When a Ga atom (bonded to 6 O; 3.99 Å from the defect) at interstitial H (charge -1; as H on metal; nearest metals Ga at 1.5 Å, Ga at 1.9 Å, Ga at 2.8 Å, In at 3.0 Å and Ga at 3.1 Å) in amorphous indium-gallium oxide (1:2 In:Ga) is calculated with DFT-r2SCAN (remark: such values missed their lab check; a learned potential made the glass; usually not the lowest form at this charge), the quadrupole coupling C_Q of ⁷¹Ga is -23.7 MHz and the field-gradient asymmetry η is 0.28.